[r2SCAN] L21-TiNi2Al, neutral Al_Ni, 32-atom supercell, referenced to the pure elements: E_f = 0.85 eV